Computed values

| compound | system | theory | remark | (+1/0) charge transition level above the VBM of amorphous Al₂O₃ [eV] |
|---|---|---|---|---|
| silicon on the aluminum site near the interface of a-Al₂O₃ on a-SiO₂ | 1.0 Å from interface 2 in a-Al₂O₃, coordinated by 4 O | TASK | one site in one model; a metastable level in HSE06; the glass itself may hold the carrier; the same calculation in HSE06 missed its lab check | 5.69 |